Calculated properties

With r²SCAN+D3(BJ), we obtain for TaSe2 (space group R-3m) a density of electronic states g(E) within roughly 0.2 eV on either side of the Fermi level of 0.533 states/eV per atom and an average band velocity magnitude at E_F of 5.038 10⁵ m/s.

With WC, we obtain for zinc-blende TiC (space group F-43m) an energy relative to the rock-salt phase of 757.6 meV atom⁻¹.

With DFT-PBEsol, we obtain for LiCrTe2 (space group R-3m) a magnetic moment per atom of 0.75 Bohr magnetons per atom.

Calculations on SnHg3S4 (space group P-43m) with DFT-PBEsol (remark: doubtful: two programs disagree under PBEsol) yield a polycrystalline shear wave velocity of 0.716 km/s.

Calculations on RhAu5 (space group C2/m) with BLYP (remark: doubtful: it includes the strain energy of another functional's geometry) yield a formation energy per atom of 0.15 eV atom⁻¹.

Calculations on RhCu2Al4 (space group Cmmm) (+2% (001) biaxial strain, out-of-plane dimension fixed) with DFT-PBEsol (remark: doubtful) yield an E_strain of 11.28 meV atom⁻¹.

With DFT-PBEsol, we obtain for Ni2In (space group Pnma) (+1% [001] uniaxial strain) a density of electronic states g(E) within roughly 0.4 eV on either side of the Fermi level of 0.778 states/eV per atom, an E_strain of 0.634 meV atom⁻¹ and a uniaxial normal stress (compression negative) of 1.517 GPa.

With SOGGA11-X, we obtain for CsRbOsO4 (space group I-4) a calculated bandgap of 4.50 eV.

With MACE-MPA-0 (machine-learned potential), we obtain for PbGeSeO6 (space group P312) (-1.5% uniaxial strain along [0001]) an E_strain of 1.002 meV atom⁻¹ and a uniaxial normal stress (compression negative) of -1.602 GPa.

With HSE06+D3, we obtain for C6H3Cl3 (space group C2/c) (at 2 gigapascals) a calculated minimum direct band gap of 4.462 eV and an orientationally averaged effective hole mass (harmonic average) of 1.584 m0.

Calculations on HfZr2Co9 (space group R-3m) with MACE-MPA-0 (machine-learned potential) yield an elastic constant C44 of 53.82 GPa, a Poisson's ratio (Voigt–Reuss–Hill average) of 0.352, a polycrystalline P-wave velocity of 5.264 km/s, a polycrystalline shear wave velocity of 2.515 km/s and a Debye temperature from elastic constants of 355.1 K.

With DFT-r2SCAN, we obtain for Sc3PtCu2Al3 (space group P-62m) a formation energy per atom of -0.72 eV atom⁻¹.

Calculations on Nb2FeIr (space group P4/mmm) with PBEsol+SOC yield a density of electronic states g(E) within roughly 0.2 eV on either side of the Fermi level of 1.171 states/eV per atom, a largest local magnetic moment (spin contribution) of 1.270 μ_B and a highest atom-resolved orbital moment m_L in absolute value of 0.110 μ_B.

Calculations on Fe4Pt6CoNi (space group P4/mmm) (at 6 gigapascals) with DFT-PBEsol yield a magnetic moment per atom of 1.30 Bohr magnetons per atom.

Calculations on ordered PbSnS1.5Te0.5 (space group Pmm2) with PET-OMat-S (machine-learned potential) yield an average volume per atom of 28.5 Å^3/atom.

Calculations on In4SnSe8 (space group R3m) (-1.5% [1-100] uniaxial strain) with DFT (LDA) yield a density of electronic states g(E) within roughly 0.4 eV on either side of the Fermi level of 0.395 states/eV per atom.

With DFT-r2SCAN, we obtain for Sr4Zr3O10 (space group I4/mmm) (+2% [110] uniaxial strain) an E_strain of 3.457 meV atom⁻¹ and a uniaxial normal stress (compression negative) of 3.890 GPa.

Calculations on Cr6AgSe8 (space group R-3) with DFT-r2SCAN yield a D_calc of 6.352 g/cm³, a mean NN distance of 2.404 Å, an a of 9.343 Å, a c lattice constant of 10.91 Å and a mean distance between the chromium site and the 9 closest atoms of 2.472 Å.

Calculations on Mn2Zr2CSn2 (space group I4/mmm) with DFT-PBEsol (remark: doubtful: the cell is unstable against strain in DFT) yield an elastic constant C11 of -26.33 GPa, an elastic constant C12 of -43.41 GPa, an elastic constant C13 of -16.07 GPa, an elastic constant C33 of 274.7 GPa and an elastic constant C44 of 35.70 GPa.

Calculations on HfO2 (space group P42/nmc) (+0.8% uniaxial strain along [110]) with DFT-HSE06 (remark: doubtful: the result may have an error that comes from the set-up or the analysis) yield an electron effective mass of 0.80 m0.

Calculations on a sheet of Sn2SeTe with HSE12s yield a calculated bandgap of 1.18 eV.

Calculations on TiVO4 (space group Pmc21) with DFT-PBEsol yield a magnetic moment per atom of 0.16 Bohr magnetons per atom.

With DFT-HSE06, we obtain for Cs2PdHg2Cl8 (space group C2/m) a formation energy per atom of -1.19 eV atom⁻¹.

Calculations on Ni5Cu2Al7 (space group Cmmm) with OFR2 yield a density of electronic states g(E) within roughly 0.4 eV on either side of the Fermi level of 0.319 states/eV per atom.